When V6FeAu intermetallic in Pm-3 (keeping the V6FeNi lattice) is calculated with PBEsol, the density of states within about 0.2 eV of the Fermi level is 0.905 states/eV per atom.

We ran revPBE on NiPd intermetallic in P-6m2 and found that its density of states within about 0.2 eV of the Fermi level is 2.090 states/eV per atom, its spin polarisation near the Fermi level is -84.89 % and its largest spin moment on one atom is 0.847 μB.

When Bi2Pd intermetallic in I4/mmm is calculated with LDA, the density of states within about 0.2 eV of the Fermi level is 0.392 states/eV per atom and the mean Fermi velocity is 9.155 10⁵ m/s.

We ran PBEsol on AgAl4 intermetallic in I4/mmm and found that its density of states within about 0.2 eV of the Fermi level is 0.326 states/eV per atom, its Drude plasma energy (mean over directions) is 9.134 eV, its Drude plasma energy (in the basal plane) is 9.884 eV, its Drude plasma energy (along c) is 7.409 eV, its resistivity times mean free path, ρλ (mean over directions) is 7.473 10⁻¹⁶ Ω m² and its resistivity times mean free path, ρλ (in the basal plane) is 6.509 10⁻¹⁶ Ω m².

We ran PBE on Bi3Sb (bismuth antimonide) in Cm (remark: doubtful) and found that its density of states within about 0.2 eV of the Fermi level is 0.091 states/eV per atom.

We ran WC on Ta6PtPd in P4/mmm and found that its density of states within about 0.2 eV of the Fermi level is 0.948 states/eV per atom.

When SrTi2ZrO6 (strontium titanium zirconium oxide) in P4/mmm is calculated with TPSS, the density of states within about 0.2 eV of the Fermi level is 0.479 states/eV per atom.

We ran AM05 on HfSi (hafnium silicide) in Cmmm and found that its density of states within about 0.2 eV of the Fermi level is 0.483 states/eV per atom and its mean Fermi velocity is 4.980 10⁵ m/s.

We ran PBE on Ag3Ni3In2Sb2 in Pmm2 and found that its density of states within about 0.2 eV of the Fermi level is 0.394 states/eV per atom.

We ran TPSS on TaMoS4 in P-6m2 and found that its density of states within about 0.2 eV of the Fermi level is 0.386 states/eV per atom.

When VSiC2 in P3m1 (keeping the WSiC2 lattice) is calculated with PBEsol, the density of states within about 0.2 eV of the Fermi level is 0.322 states/eV per atom.

We ran revPBE+D3(BJ) on GeSi3C3Sn in P3m1 (+0.5% [1-100] uniaxial strain) and found that its density of states within about 0.2 eV of the Fermi level is 0.164 states/eV per atom.

When Ti4Co5Pt intermetallic in P4/mmm (under biaxial strain of +2% in the (001) plane) is calculated with PBEsol, the density of states within about 0.2 eV of the Fermi level is 1.011 states/eV per atom.

We ran GFN1-xTB (tight binding) on MoNbS3Se in P3m1 (uniaxial ε_[1-100] = +1%, ε_⊥ = 0) and found that its density of states within about 0.2 eV of the Fermi level is 0.792 states/eV per atom, its energy relative to the unstrained cell is 0.759 meV/atom and its uniaxial stress, positive in tension is 1.239 GPa.

When AuIn3 intermetallic in P4/mmm is calculated with PBEsol, the density of states within about 0.2 eV of the Fermi level is 0.418 states/eV per atom and the mean Fermi velocity is 9.698 10⁵ m/s.

When ZrCrN2 (zirconium chromium nitride) in P4/mmm is calculated with PBEsol, the density of states within about 0.2 eV of the Fermi level is 0.350 states/eV per atom, the mean Fermi velocity is 5.825 10⁵ m/s, the spin polarisation near the Fermi level is 15.95 % and the largest spin moment on one atom is 2.551 μB.

When Mn6PtAl2 intermetallic in P-62m (at 15 GPa) is calculated with PW91 (remark: doubtful), the density of states within about 0.2 eV of the Fermi level is 1.088 states/eV per atom.

We ran PBEsol on ReWSe2Te2 in P3m1 and found that its density of states within about 0.2 eV of the Fermi level is 0.582 states/eV per atom, its spin polarisation near the Fermi level is 30.81 % and its largest spin moment on one atom is 0.484 μB.

We ran PBE on YTi2Sn2Sb (yttrium titanium tin antimonide) in P4mm (at 2 GPa) and found that its density of states within about 0.2 eV of the Fermi level is 0.918 states/eV per atom.

When WMoN2 (tungsten molybdenum nitride) in Pmm2 is calculated with SCAN, the density of states within about 0.2 eV of the Fermi level is 0.488 states/eV per atom and the mean Fermi velocity is 5.934 10⁵ m/s.

We ran RPBE on Cu3AsP2Cl2 in Fmm2 (at 3 GPa) and found that its density of states within about 0.2 eV of the Fermi level is 0.372 states/eV per atom.

When a 2D form of NbMoS4 (niobium molybdenum sulfide) (-1% in-plane biaxial strain) is calculated with PBE, the density of states within about 0.2 eV of the Fermi level is 0.498 states/eV per atom, the energy relative to the unstrained cell is 3.176 meV/atom and the mean in-plane stress, positive in tension is -1.515 N/m.

We ran LDA on a 2D form of PbGeS2Se2 (+1.6% in-plane biaxial strain) and found that its density of states within about 0.2 eV of the Fermi level is 0.288 states/eV per atom, its energy relative to the unstrained cell is 5.541 meV/atom and its mean in-plane stress, positive in tension is 1.417 N/m.

We ran PBE on LaPd5 in P6/mmm and found that its density of states within about 0.2 eV of the Fermi level is 0.813 states/eV per atom.